DFT results

We ran r2SCAN+rVV10 on polar orthorhombic (Pca21) Hf0.5Zr0.5O2 with Ca on 3.12% of the cation sites and compensating vacancies on 1.56% of the O sites (coherently strained (001) film, -2% biaxial, disorder represented by one Zr16Hf15CaO63 quasirandom cell, single ferroelectric domain, 1-axis long, 3-axis parallel to the fluorite-referenced polarization) (remark: not checked against measurements; functionals disagree widely) and found that its piezoelectric constant d33,f of a clamped film (along its normal) is -1.96 pm/V.
We ran DFT-PBEsol on polar orthorhombic (Pca21) Hf0.5Zr0.5O2 with Ce on 12.5% of the cation sites (coherently strained (001) film, -2% biaxial, disorder represented by one Hf14Zr14Ce4O64 quasirandom cell, single ferroelectric domain, 1-axis long, 3-axis parallel to the fluorite-referenced polarization) (remark: not checked against measurements) and found that its piezoelectric constant d33,f of a clamped film (along its normal) is -2.12 pm/V.
We ran r2SCAN+rVV10 on polar orthorhombic (Pca21) HfO2 with Ba on 3.12% of the cation sites and compensating vacancies on 1.56% of the O sites (coherently strained (111) film, -3% biaxial, disorder represented by one Hf31BaO63 quasirandom cell, single ferroelectric domain, 1-axis long, 3-axis parallel to the fluorite-referenced polarization) (remark: not checked against measurements) and found that its piezoelectric constant d33,f of a clamped film (along its normal) is -3.77 pm/V.
We ran r2SCAN+rVV10 on polar orthorhombic (Pca21) Hf0.5Zr0.5O2 with Sb on 18.8% of the cation sites and compensating vacancies on 4.69% of the O sites (stress-free, one quasi-random Hf13Zr13Sb6O61 cell, single domain, axis 1 the long one and 3 along the polarization as counted from fluorite) (remark: not checked against measurements) and found that its piezoelectric constant d33,f of a clamped film (along c) is -3.46 pm/V.